BaPt4Al4, (101) thin film, about 8 Å thick, orientation given in the ordered crystal's axes, with zinc in place of the outermost aluminum | BEEF-vdW (remark: doubtful) | DOS within ~0.2 eV of EF 0.504 states/eV per atom
HfMn4As2 in P4_2/mnm, #136, (1 0 0) surface plane, 10.4 Å thick | r²SCAN | DOS within ~0.2 eV of EF 0.742 states/eV per atom | spin polarization near the Fermi level -10.05 % | maximum site-projected spin moment 3.842 μ_B
Ta2Ni3 in P4/nmm, #129 | r²SCAN | lattice parameter a 3.143 angstrom | lattice constant c 13.61 angstrom
NiAs-type titanium monoselenide in P6_3/mmc, #194, point defect Ag(Ti), substitution level 1/18 | SevenNet-0 (machine-learned potential) | substitution energy 2.0 eV
LaOsGe3 in I4mm, (100) surface, 4.4 Å film | HSE | computed band gap 0.0 eV
Nb8SeS3 in I4mm, #107 | rVV10 | heat of formation -0.6 eV per atom
In5Ga2P4As3 in Cm, #8, point defect S(P) (site 3 of 4), substitution level 1/12 | r²SCAN (remark: doubtful) | substitution energy 0.1 eV
VMo2B2 in P4/mbm, (101) surface, 5.5 Å film | r²SCAN | DOS within ~0.2 eV of EF 0.515 states/eV per atom